{"compound": "unimolecular decomposition of ReOF₅(g) to ReOF₄(g) and F(g)", "method": "PBE0-D3(BJ)//ωB97X-D3(BJ)", "remark": "not checked against measurements", "BDE at 0 K [eV]": 2.68}
{"compound": "bare Mo(110)", "system": "reaction Hf(NMe2)4 → C8H23HfN4* + H* (by C-H scission; Hf(NMe2)4 = tetrakis(dimethylamido)hafnium) at a full inhibitor layer of acetylacetone (enol) (bound by Hacac → C5H7O2* + ½ H2; 3.3 per nm²), 1.54 nm² cell", "method": "rev-vdW-DF2//r2SCAN+rVV10", "remark": "not checked against measurements; a product has no bond to the surface, and might desorb", "reaction energy from the separated reactants to the adsorbed products [eV]": 0.50}
{"compound": "P42/nmc-phase ZrO₂ whose cation sites are 12.5% Sb and whose O sites are 3.12% vacant, the vacancies compensating the dopant", "system": "0 GPa, Zr₂₈Sb₄O₆₂ quasirandom supercell, single configuration", "method": "r2SCAN+rVV10", "remark": "not checked against measurements; the tetragonal cell is distorted, and is tetragonal only on average", "tr(ε_∞)/3": 5.27}
{"compound": "amorphous InGaZnO4 with 6.9 OH per nm²", "system": "surface O atom (bonded to Zn and Ga, and to Ga of the adsorbate; 0.6 Å below the adsorbate-free surface's top heavy atom) beside the adsorbed product of the step O-GaEt2* + H2O → O-GaEt(OH)* + C2H6 (earlier: GaEt3 binds at O-H and loses Et as C2H6), coverage 0.86 per nm²", "method": "r2SCAN on r2SCAN+rVV10 geometries", "remark": "one small patch, and a learned potential made the glass; the surface is metastable, as it has a lower form; the product may have lower forms", "Bader atomic charge q(O) in the electronic ground state [e]": -1.29, "net Bader charge of the core-ionized oxygen atom, core-hole charge included [e]": -0.78}
{"compound": "hydroxylated α-Al2O3(0001), with 15.3 bridging OH per nm²", "system": "ordered monolayer of the silanetriol C6H8O3Si (O-H* + R-Si(OH)3 → O-Si(OH)2R* + H2O, R = phenyl)", "method": "r2SCAN+rVV10 on rev-vdW-DF2 geometries", "remark": "this kind of calculation missed its lab check; the silanes aren't cross-linked", "most favorable packing density by energy per molecule (3.41 or 5.11) [molecules/nm²]": 3.41}
{"compound": "reaction 3 Mo(C6H6)2(g) + 1/2 Si2H6(g) → Mo3Si(s) + 6 C6H6(g) + 3/2 H2(g)", "method": "rev-vdW-DF2", "remark": "this method missed its lab check, putting depositions too far uphill", "electronic contribution to the reaction energy [eV]": -5.99, "ΔG_rxn (200 °C, each gas at 1 bar) [eV]": -8.78, "ΔG_rxn (300 °C, each gas at 1 bar) [eV]": -9.35, "ΔG_rxn (400 °C, each gas at 1 bar) [eV]": -9.92}
{"compound": "diamond-cubic germanium", "system": "B_Ge-P_Ge, at the measured lattice, charge 0, atom: P with 1 B at 2.06 Å and 3 Ge at 2.45 Å, part of the defect", "method": "r2SCAN meta-GGA", "ground-state q_Bader(P) [e]": -0.56}
{"compound": "the gas-phase dissociative ionization e⁻ + TiCl4(PH3) → TiCl4⁺ + PH3 + 2 e⁻", "method": "ωB97M-V//ωB97X-D3(BJ)", "remark": "not checked against measurements", "thermochemical onset at 0 K [eV]": 11.44}
{"compound": "the gas-phase reaction WCl5 + HOSiH2OSiH2OH → W(OSiH2OSiH2OH)Cl4 + HCl", "system": "second reactant: a molecular model of a pair of neighbouring silanols; surface modeled: silica", "method": "ωB97M-V//ωB97X-D3(BJ)", "remark": "not checked against measurements; the new group bends back onto the metal, which a surface may not allow; strong spin-orbit coupling is left out", "reaction enthalpy ΔH_r (298 K) [kJ/mol]": -91.0, "Gibbs free energy change for the reaction at 100 °C and 1 bar [kJ/mol]": -68.6, "Gibbs free energy change for the reaction at 200 °C and 1 bar [kJ/mol]": -63.5, "Gibbs free energy change for the reaction at 300 °C and 1 bar [kJ/mol]": -58.5, "Gibbs free energy change for the reaction at 400 °C and 1 bar [kJ/mol]": -53.8}
{"compound": "OH-covered Sc/Si-terminated ScSi(010) (c < a < b setting)", "system": "supercell area of 1.16 nm²", "method": "r2SCAN+rVV10//rev-vdW-DF2", "remark": "not checked against measurements; the surface itself rearranges; may be far too high, as forms that rebuild the surface were set aside", "mean reaction energy per adsorbate for forming the adlayer from H₂O(g) and H₂(g), at 14.6 nm⁻² [eV]": -1.48, "mean reaction energy per adsorbate for forming the adlayer from H₂O(g) and H₂(g), at 15.5 nm⁻² [eV]": -1.38}
{"compound": "hcp-Ru STGB (20-21)[1-210] with Zn solute", "system": "one solute per 0.72 nm² of boundary area", "method": "r2SCAN meta-GGA", "remark": "this method missed its lab check", "impurity segregation energy from substitutional solution in bulk ruthenium, energetically most favourable site (negative if bound) [eV]": -0.75}
{"compound": "regular Al-O bond near the interface of Al2O3 on Ga-terminated GaAs(001)", "system": "1.2 Å into the amorphous Al2O3 from interface 1, the upper cation-terminated (001) face of GaAs against Al2O3, total charge 0, reaction: Al-O + H2 → Al-H + H-O", "method": "HISS", "remark": "one path at one site in one model; not checked against measurements", "E_a (forward) [eV]": 0.62, "reverse barrier [eV]": 0.09, "total-energy change from initial to final state [eV]": 0.53}
{"compound": "clean TiN(100) surface", "system": "reaction [C4H10O3Si]H* + Ru(EtCp)2 → [C4H10O3Si]Ru(EtCp)* + EtCpH (Ru(EtCp)2 = bis(ethylcyclopentadienyl)ruthenium) at a full inhibitor layer of butyltrihydroxysilane (bound by Si(nBu)(OH)3 → SiC4H11O3* + ½ H2; 5.6 per nm²), 1.78 nm² supercell, gas pressure 10 Pa", "method": "transition-state theory on optB88-vdW//r2SCAN+rVV10", "remark": "not checked against measurements; from a constrained structure, not a true saddle; its electronic state is in doubt; the final products' energy is unknown; with estimated vibrations", "log₁₀ of the net reaction rate per surface site (s⁻¹) at 150 °C, side reactions ignored": -97.2, "log₁₀ of the net reaction rate per surface site (s⁻¹) at 250 °C, side reactions ignored": -78.8, "log₁₀ of the net reaction rate per surface site (s⁻¹) at 350 °C, side reactions ignored": -66.3}
{"compound": "non-crystalline SiC hydrogenated to 42 at.% H (cell formula Si₄₀C₄₄H₆₀)", "system": "reaction Si-Si + H2O → Si-OH + H-Si of one molecule with one Si-Si bond, single representative site, bond length 2.31 Å, nearest neighbors 1 H, 2 C and 1 Si for the attacked Si and 2 C and 2 Si for the leaving Si, whose other bonds lie at 103°, 113° and 114° to the breaking bond", "method": "r2SCAN+rVV10", "remark": "the glass is a bond-switching model", "zero-point shift in the energy of the molecular precursor state at the bond (free gas and empty glass as reference) [eV]": 0.07, "ΔE_ZPE for the reaction (starting from the free gas and the empty glass) [eV]": 0.05}
{"compound": "clean W(110)", "system": "reaction AlMe3 → AlMe2* + Me* (AlMe3 = trimethylaluminium) at a full inhibitor layer of (dimethylamino)trimethylsilane (bound by SiMe3(NMe2) → SiC5H14N* + ½ H2; 2.0 per nm²), 1.48 nm² supercell, gas pressure 10 Pa", "method": "transition-state theory on rev-vdW-DF2//r2SCAN+rVV10", "remark": "not checked against measurements; the product can fall back, so it assumes a further step that takes 1 s; with estimated vibrations", "log₁₀ of the net reaction rate per surface site (s⁻¹) at 150 °C, side reactions ignored": 0.5, "log₁₀ of the net reaction rate per surface site (s⁻¹) at 250 °C, side reactions ignored": -2.5, "log₁₀ of the net reaction rate per surface site (s⁻¹) at 350 °C, side reactions ignored": -4.5}
{"compound": "gas-phase electron-impact dissociative ionization InCl₂ + e⁻ → Cl⁺ + InCl + 2e⁻", "method": "ωB97M-V//ωB97X-D3(BJ)", "remark": "not checked against measurements", "thermochemical onset at 0 K [eV]": 14.86}
{"compound": "gas-phase dissociative ionization e⁻ + Ir(NMe2)3 → Ir(NMe2)2 + NMe2⁺ + 2 e⁻", "method": "r2SCAN-D4//ωB97X-D3(BJ)", "remark": "not checked against measurements; a ground state's spin is unsure; the ion is taken intact, though it has a lower isomer", "thermochemical onset at 0 K [eV]": 11.51}
{"compound": "single Ni atom on free-standing graphene with a single C vacancy (biaxial tension, 4%)", "method": "r2SCAN+rVV10", "remark": "not checked against measurements; leaving the opening costs more", "cross-layer diffusion barrier starting at the landing site [eV]": 1.10}
{"compound": "the gas-phase ion-pair formation e⁻ + PMe2Ph → PMe2⁺ + Ph⁻ + e⁻", "method": "ωB97M-V//ωB97X-D3(BJ)", "remark": "not checked against measurements", "thermochemical onset at 0 K [eV]": 10.26}
{"compound": "(0001) face of beta-Si₃N₄ bearing 6.0 NH₂ and 6.0 NH species per square nanometre", "system": "C atom (in C2H4O; bonded to 3 H and C) of reacted MeCHO (turned into C2H6NO (with NH2 from the slab, on Si)), coverage 0.67 × 10¹⁴ cm⁻²", "method": "r2SCAN ΔSCF on r2SCAN+rVV10 geometries", "remark": "not checked against measurements; other products may be lower", "core-level C 1s binding-energy shift (relative to C bonded to 3 H and C in gaseous MeCHO) [eV]": -2.39, "initial-state part of the C 1s shift (relative to C bonded to 3 H and C in gaseous MeCHO) [eV]": -1.10, "final-state (screening) part of the C 1s shift (relative to C bonded to 3 H and C in gaseous MeCHO) [eV]": -1.29}
{"compound": "4H-carborundum", "system": "K_Si center, lattice site of multiplicity 2 and Wyckoff letter a, bonded to 4 C, bond lengths averaging 1.88 Å", "method": "r2SCAN meta-GGA", "potassium Bader net charge at a total defect charge of 0 [e]": 0.69, "potassium Bader net charge at a total defect charge of -1 [e]": 0.67, "potassium Bader net charge at a total defect charge of -2 [e]": 0.66, "potassium Bader net charge at a total defect charge of -3 [e]": 0.64}
{"compound": "clean Si(001)-2×1", "system": "reaction Ga (adatom) + Si (top layer) → Ga (top layer) + Si (adatom) (an adatom's exchange into the top layer), 2.36 nm² cell", "method": "transition-state theory on RPBE//r2SCAN+rVV10", "remark": "not checked against measurements; a bare dimer is flat rather than buckled in some state", "lg(k/s⁻¹) at 400 °C": 1.4, "lg(k/s⁻¹) at 600 °C": 4.0, "lg(k/s⁻¹) at 800 °C": 5.7, "lg(k/s⁻¹) at 1000 °C": 6.8}
{"compound": "gas-phase dissociative electron attachment e⁻ + Ru(allyl)Cl(CO)3 → Ru(allyl)(CO)3 + Cl⁻", "method": "ωB97M-V//ωB97X-D3(BJ)", "remark": "not checked against measurements", "thermochemical onset at 0 K [eV]": -0.05}
{"compound": "gas-phase reaction Hf(MeCp)(OMe)3 → Hf(MeCp)(OMe)2 + OMe", "method": "a collision-limit estimate on ωB97M-V//PBE0-D3(BJ)", "remark": "not checked against measurements", "log₁₀ of the upper-bound high-pressure-limit rate coefficient in s⁻¹ at 200 °C": -31.7, "log₁₀ of the upper-bound high-pressure-limit rate coefficient in s⁻¹ at 300 °C": -22.7, "log₁₀ of the upper-bound high-pressure-limit rate coefficient in s⁻¹ at 400 °C": -16.5}